{"compound": "beta-Si3N4", "system": "B–C defect pair (BSi–CN), charge +1, spin 1/2, on the N site with 3 Si at a mean 1.73 Å, about C1 symmetry, nucleus: N with 3 Si at 1.73 to 1.74 Å, 2.77 Å from the atom with the most spin", "method": "DD-PBE0 on HSE06 geometries", "¹⁴N Fermi contact hyperfine constant [MHz]": 9.41, "¹⁴N anisotropic hyperfine constant b (A∥ = a + 2b) [MHz]": 2.34, "e²Qq/h (¹⁴N) [MHz]": -2.21, "spin density integrated over the atom's Voronoi cell [electrons]": 0.042}